* MgMo2Si2 (P4/mbm): DFT (LDA) density of states within about 0.2 eV of the Fermi energy 0.223 states/eV per atom
* (11-20)-oriented Ni2AgIn2 surface (P3m1), thickness t = 8.6 Å: DFT-r2SCAN (remark: doubtful) density of states within about 0.2 eV of the Fermi energy 0.603 states/eV per atom
* (10-10)-oriented NiZn2Al6 surface (P-62m), thickness t = 6.0 Å: DFT (LDA) density of states within about 0.2 eV of the Fermi energy 0.376 states/eV per atom
* (110)-oriented Y2NiZn surface (P4/mmm), thickness t = 12.1 Å: mBEEF density of states within about 0.2 eV of the Fermi energy 0.704 states/eV per atom
* (100)-oriented CeCuOTe surface (P4/nmm), thickness t = 6.0 Å: DFT-PBEsol (remark: doubtful) density of states within about 0.2 eV of the Fermi energy 1.851 states/eV per atom
* (110)-oriented Co3CuAl4 surface (P4/mmm), thickness t = 6.0 Å: BEEF-vdW density of states within about 0.2 eV of the Fermi energy 0.752 states/eV per atom
* DyAgSb2 (P4/nmm): DFT-HSE06 density of states within about 0.2 eV of the Fermi energy 0.252 states/eV per atom, spin polarization ratio near the Fermi energy 3.70 %, maximum local spin moment 5.040 μB
* HfRhGe (P-62m): DFT-r2SCAN density of states within about 0.2 eV of the Fermi energy 0.574 states/eV per atom
* Pt3Cu4 (C2/m), (100) surface, 10.4 Å film: DFT-r2SCAN density of states within about 0.2 eV of the Fermi energy 0.569 states/eV per atom
* (101)-oriented MgV2Rh3 surface (P4/mmm), thickness t = 10.9 Å: DFT-HSE06 density of states within about 0.2 eV of the Fermi energy 0.482 states/eV per atom
* dihafnium silicide (P-62m): v2-sregTM density of states within about 0.2 eV of the Fermi energy 0.410 states/eV per atom
* Ba2O (P4/nmm): DFT-PBEsol density of states within about 0.2 eV of the Fermi energy 0.680 states/eV per atom
* (111)-oriented Sr2Ca6Ir surface (Fm-3m), thickness t = 6.5 Å: r²SCAN+SOC (remark: doubtful) density of states within about 0.2 eV of the Fermi energy 0.869 states/eV per atom
* (100)-oriented Ag2Cu3 surface (P4/mmm), thickness t = 4.2 Å: DFT-HSE06 density of states within about 0.2 eV of the Fermi energy 0.232 states/eV per atom
* (100)-oriented Hf2TiSi2 surface (P4/mbm), thickness t = 10.1 Å: DFT-HSE06 density of states within about 0.2 eV of the Fermi energy 0.623 states/eV per atom
* (010)-oriented CoPdNi3 surface (Cm), thickness t = 7.6 Å: DFT-r2SCAN density of states within about 0.2 eV of the Fermi energy 0.857 states/eV per atom, spin polarization ratio near the Fermi energy -67.96 %, maximum local spin moment 2.194 μB